{"compound": "Cs2ZnSnTe4", "space_group": "I-42m", "method": "HSE06", "electron band mass [m0]": 0.44}
{"compound": "Cu3InTiSe4", "space_group": "P-43m", "method": "r2SCAN", "electron band mass [m0]": 1.16}
{"compound": "GePdSe₃", "space_group": "C2/m", "method": "rev-vdW-DF2", "remark": "doubtful", "electron band mass [m0]": 0.31}
{"compound": "Mg₆SSe₅", "space_group": "C2/m", "method": "SCAN", "remark": "doubtful", "electron band mass [m0]": 0.31}
{"compound": "Al₂Mg₂S₂Se₃", "space_group": "P3̄m1", "method": "r2SCAN+D3(BJ)", "electron band mass [m0]": 0.39}
{"compound": "ordered La₂Te₂.₇₅S₀.₂₅", "space_group": "C2", "method": "r2SCAN", "electron band mass [m0]": 0.51}
{"compound": "ordered Cd₀.₂Hg₀.₂Zn₀.₆Te", "space_group": "R3m", "method": "r2SCAN", "electron band mass [m0]": 0.08}
{"compound": "CaMgP₄Si₂", "space_group": "I4̄", "method": "LDA", "electron band mass [m0]": 0.29}
{"compound": "Sb4SiSe2S6", "space_group": "R3m", "method": "MS2", "electron band mass [m0]": 0.31}
{"compound": "Rb₂S₃SeSrZn₂", "space_group": "Cm", "method": "LDA", "electron band mass [m0]": 0.24}
{"compound": "B5P2AsBi2", "space_group": "P1", "method": "HSE06", "electron band mass [m0]": 0.26}
{"compound": "ordered In₀.₅Ga₀.₅S₀.₂₅Se₀.₇₅", "space_group": "Pm", "system": "2D sheet, 1 monolayer", "method": "rev-vdW-DF2", "electron band mass [m0]": 0.19}